| formula | space group | method | remark | WMoO$_{6}$–WCrO$_{6}$ mixing energy (Imma endmembers as reference) [meV per atom] |
|---|---|---|---|---|
| MoCrW$_{2}$O$_{12}$ | Imm2, no. 44 | PET-OMat-S (machine-learned potential) | doubtful: the cell and its end members may not have kept one structure | 4.557 |